Simulation summary

formula & space group & system & functional & remark & result \\
\hline
tetragonal Ba$_{2}$IrO$_{4}$ & I4/mmm & - & rMS-RPBEl & - & electronic density of states near the Fermi level (within about 0.2 eV) 0.549 states/eV per atom \\
orthorhombic SrCdCu$_{4}$O$_{6}$ & Pmm2 & (001) in-plane biaxial strain of +2.4% & PBEsol & - & lowest optical-branch frequency at the BZ center (negative for an imaginary mode) 52.58 cm^-1 \\
tetragonal ordered Ta$_{0.5}$Nb$_{0.5}$W$_{0.5}$Mo$_{0.5}$ & I4/mmm & - & HSE06 & - & electronic density of states near the Fermi level (within about 0.4 eV) 0.628 states/eV per atom; highest phonon frequency at q = 0 for the cell used in the calculation 253.8 cm^-1; mixing energy relative to Ta$_{2}$WMo and Nb$_{2}$WMo in the P4/mmm structure -0.641 meV per atom \\
Ba2SrNP & P4/mmm & - & HISS+SOC & - & mean atomic volume 29.1 Å³ per atom \\
orthorhombic AlB$_{4}$P$_{4}$Sb & Imm2 & - & r2SCAN & - & mean atomic volume 14.5 Å³ per atom \\
rhombohedral ordered SnS$_{0.25}$Se$_{0.25}$Te$_{0.5}$ & R3m & biaxially strained by +3.6% in the (11$\bar{2}$0) plane, cell otherwise fixed & HSE06 & doubtful: the cells may differ in a second way, such as a distortion that only some of them made, so their differences needn't come from the stated change & computed band gap E$_{g}$ 0.49 eV \\
orthorhombic MoPt$_{3}$ & Pmmn & - & PBEsol+DMFT & - & max. long-lived d moment (PM state) 0.176 μ_B; maximum equal-time d-shell moment 1.794 μ_B; quasiparticle mass enhancement factor m*/m$_{b}$ 1.079 \\
YMn2Si2 & I4/mmm & using the ScMn2Si2 cell parameters & PBEsol+SOC & - & computed band gap E$_{g}$ 0.00 eV \\
hexagonal ordered Si$_{0.5}$Ge$_{0.5}$ & P6$_{3}$/mmc & - & TASK & - & electronic density of states near the Fermi level (within about 0.2 eV) 0.312 states/eV per atom; Fermi velocity averaged over the Fermi surface 12.11 10⁵ m/s \\
NaCa2AsO & P4/mmm & - & PBEsol & without LO-TO splitting & maximum zone-center phonon frequency (no LO-TO splitting) 453 cm^-1 \\
TaRhPt2 & P4/mmm & - & PBEsol & - & formation enthalpy -0.69 eV per atom \\
MgLaCuZn & F-43m & - & PBEsol & - & θ$_{D}$ from the mean sound velocity 254.7 K \\